Simulation summary

DFT-r2SCAN predicts that Pb2ZrTiN4 in P4mm (on the lattice of Ba2ZrTiN4) has a theoretical electronic band gap of 0.73 eV.
MACE-MPA-0 (machine-learned potential) gives Y3O4Br in P4/mmm (remark: doubtful: the cell is unstable against strain in DFT) a stiffness matrix element C11 of 187.4 GPa, a stiffness matrix element C12 of 58.41 GPa, a stiffness matrix element C13 of 13.76 GPa, a stiffness matrix element C33 of 77.32 GPa and a stiffness matrix element C44 of -9.96 GPa.
DFT-HSE06 gives Pb4Na2Rb2SbAs3 in Cm, monoclinic (ε_biax = +2% in the (001) plane) a first-shell Pb bond distance (max.) of 2.984 Å and a strain perpendicular to the (001) plane of -1.087 %.
DFT-PBEsol gives ScAs in P63/mmc a θD from the mean sound velocity of 416.4 K.
DFT-PBEsol gives the manganese nickel silicide MnNiSi in P63/mmc, hexagonal (at p = 3 GPa) a theoretical electronic band gap of 0.00 eV.
DFT-r2SCAN gives AgC2N3 in Pnma, orthorhombic (ε_biax = +1.5% in the (001) plane) (remark: doubtful) a direction-averaged hole mass mh (harmonic mean) of 1.191 m0.
DFT (LDA) gives CTe2 in Pbcn, orthorhombic a theoretical electronic band gap of 0.99 eV.
HSE06+D3 predicts that SnPt2S3Se3 in P3m1 (-2.4% biaxial strain in the (0001) plane) (remark: doubtful: two programs disagree under rVV10) has a direction-averaged hole mass mh (harmonic mean) of 0.574 m0.
SevenNet-l3i5 (machine-learned potential) predicts that the barium yttrium oxide Ba2Y2O5 in P21/c, monoclinic has a shear modulus (VRH average) of 8.71 GPa, an aggregate Young's modulus Y (VRH) of 24.48 GPa, a VRH Poisson's ratio of 0.406, a polycrystalline longitudinal elastic wave velocity vl of 3.788 km/s, a polycrystalline transverse sound velocity of 1.511 km/s and a θD from the mean sound velocity of 172.6 K.
WC predicts that the lead zirconium tin oxide Pb2ZrSnO6 in Pmm2, orthorhombic (ε_biax = +1% in the (001) plane) (remark: doubtful) has a direction-averaged hole mass mh (harmonic mean) of 1.748 m0.
DFT-r2SCAN gives Cd7HgS6Se2 in P3m1, trigonal a formation energy per atom of -0.70 eV/atom.
DFT-r2SCAN gives intermetallic NiAgPd2Au2 in P3m1, trigonal a formation energy per atom of 0.04 eV/atom.